{"compound": "Sc2SiTe", "space_group": "Cmcm, #63", "method": "r2SCAN, with independent particles", "film's extinction coefficient k at 193 nm": 2.08, "film's refractive index n at 193 nm": 1.80}
{"compound": "Sc4SiN3", "space_group": "P6_3/mmc, #194", "method": "r²SCAN", "volume [Å³ per atom]": 13.2}
{"compound": "Tl5PbBi2", "space_group": "Pbam, #55", "method": "r2SCAN+rVV10", "volume [Å³ per atom]": 30.4}
{"compound": "Dy2TeS2", "space_group": "Pnma, #62", "method": "HSE06", "energy of formation [eV per atom]": -2.01}
{"compound": "chalcopyrite BeSiP2", "system": "carriers: electrons", "method": "PBEsol, with HSE06's band energies", "acoustic phonons' share of the electrons' resistance, to the nearest 5% [%]": 35, "electrons' density-of-states mass on HSE06's bands [mₑ]": 0.90}
{"compound": "magnesium orthogermanate", "space_group": "Imma, #74", "system": "temperature: 300, mass of: Ge, mass: 28.1", "method": "Boltzmann equation in r2SCAN, with Ge's mass set to 28.1", "mean lattice thermal conductivity at 300 K by the Boltzmann equation in r2SCAN, with one element's mass changed [W/(m K)]": 24.50, "lattice thermal conductivity in its best direction at 300 K by the Boltzmann equation in r2SCAN, with one element's mass changed [W/(m K)]": 27.75, "lattice thermal conductivity in its worst direction at 300 K by the Boltzmann equation in r2SCAN, with one element's mass changed [W/(m K)]": 22.81, "ratio of the best direction's lattice thermal conductivity to the worst's at 300 K by the Boltzmann equation in r2SCAN, with one element's mass changed": 1.22, "mean lattice thermal conductivity with one isotope of each element at 300 K by the Boltzmann equation in r2SCAN, with one element's mass changed [W/(m K)]": 25.11, "mean width of the phonons, as a share of their frequency, at 300 K by the Boltzmann equation in r2SCAN, with one element's mass changed [%]": 0.78}
{"compound": "heideite (FeTi2S4)", "method": "r²SCAN", "largest atomic moment [μB]": 3.05, "magnetisation [T]": 0.21, "size of the spin polarisation at Fermi level [%]": 65, "lead of parallel spins over the best other order [meV per magnetic atom]": 9}
{"compound": "alpha-germanium selenide", "space_group": "Pnma, #62", "system": "gap: HSE06, wavelength: 589, thickness: 500", "method": "an independent-particle absorption spectrum (r2SCAN+D4, shifted to HSE06's gap)", "computed height of the onset of absorption above the band gap [eV]": 0.53, "refractive index at 589 nm": 4.39, "birefringence at 589 nm": 0.333, "experiment": "refractive index 4.25 (at 589 nm)"}
{"compound": "(0001) Pd4Ag3 surface", "space_group": "R-3m, #166", "method": "r²SCAN", "surface energy [J/m²]": 1.25}
{"compound": "Y2Mn5Co12", "space_group": "R-3m, #166", "system": "wavelength: 633, thickness: 10", "method": "r2SCAN, from the optical spectrum", "plasma energy of the free electrons [eV]": 2.95}
{"compound": "Ba4Co2O9", "space_group": "P-3m1, #164", "method": "r²SCAN", "remark": "the magnetic order is undecided", "largest atomic moment [μB]": 1.41, "magnetisation [T]": 0.00}
{"compound": "ordered ZnTe0.2Se0.8", "space_group": "I-4m2, #119", "method": "HSE06", "net moment [μB per atom]": 0.00}
{"compound": "tetragonal zinc fluoride", "method": "r²SCAN", "lattice thermal conductivity in its best direction at 300 K by the Boltzmann equation in r2SCAN [W/(m K)]": 9.23}
{"compound": "ZnAlAsTe", "space_group": "R3m", "method": "HSE06+D3", "computed band gap [eV]": 2.09}
{"compound": "MgZnS2", "space_group": "P-4m2", "method": "DD-RSH-CAM with spin-orbit coupling", "computed band gap [eV]": 4.69}
{"compound": "Ag2CuGeO4", "space_group": "C2/m, #12", "method": "r2SCAN+U", "volume [Å³ per atom]": 12.1}
{"compound": "(111) HgTeSe2 surface", "space_group": "C2/m, #12", "method": "r2SCAN+rVV10", "surface energy [J/m²]": 0.32}
{"compound": "CuMgGaTe3", "space_group": "Cm, #8", "method": "r2SCAN+rVV10", "energy of formation [eV per atom]": -0.52}
{"compound": "(001) Na2Ti3O7-type lithium trititanate surface", "method": "r²SCAN", "ionization potential [eV]": 7.31}
{"compound": "Ca4MgAl2Si3O14", "space_group": "P1, #1", "method": "r²SCAN", "volume [Å³ per atom]": 12.6}
{"compound": "RhPd3Bi8", "space_group": "P2/m, #10", "method": "r2SCAN+rVV10", "bulk modulus [GPa]": 85}
{"compound": "Zn2Ti3O8", "space_group": "P4_332, #212", "method": "Boltzmann equation in r2SCAN", "share of the lattice thermal conductivity that is tunnelling between modes at 300 K by the Boltzmann equation in r2SCAN [%]": 7.49, "ratio of the best direction's lattice thermal conductivity to the worst's at 300 K by the Boltzmann equation in r2SCAN": 1.00, "lattice thermal conductivity in its worst direction at 300 K by the Boltzmann equation in r2SCAN [W/(m K)]": 8.20, "mean width of the phonons, as a share of their frequency, at 300 K by the Boltzmann equation in r2SCAN [%]": 2.60, "mean lattice thermal conductivity in r2SCAN at 300 K [W/(m K)]": 8.2}
{"compound": "B2AsP", "space_group": "I-42d, #122", "method": "HSE06+D3", "volume [Å³ per atom]": 12.2}
{"compound": "HgSnS", "space_group": "Cmme", "method": "r2SCAN+rVV10, for the best-conducting or the mean polarisation", "remark": "above a zero of ε1 at 1.25 eV that is too damped to count", "energy of the lowest plasmon for the best-conducting or the mean polarisation [eV]": 14.16}